crystal  space group  method  result
Mn₂Ni₂N  P4/mmm, No. 123  r2SCAN  density 7.18 g/cm³; energy above competing phases 162 meV/atom; cohesive energy 4.33 eV/atom; states at Fermi level 0.45 per eV per atom
ErScSb  P4/nmm, No. 129  PBE  density 7.31 g/cm³; energy above competing phases -50 meV/atom; states at Fermi level 0.73 per eV per atom
HoMgIn  P-62m  r2SCAN  volume 25 Å³ per atom
CaBiO₂Cl  Amm2, No. 38  r2SCAN+rVV10  density 5.40 g/cm³; cohesive energy 4.59 eV/atom